We ran r²SCAN on F occupying the oxygen site in a-InGaZnO$_{4}$ (at an O site originally bonded to Ga at 2.02 Å, In at 2.11 Å, In at 2.16 Å, In at 2.29 Å) (remark: a learned potential made the glass; not checked against measurements; one site in one model) and found that its reaction energy ΔE for V_O (charge 0) + ½F$_{2}$ → filled site (charge +1) with E$_{F}$ at the conduction band minimum (negative if favourable) is -5.09 eV and its reaction energy ΔE for V_O (charge +2) + ½F$_{2}$ → filled site (charge +1) with E$_{F}$ at the conduction band minimum (negative if favourable) is -4.06 eV.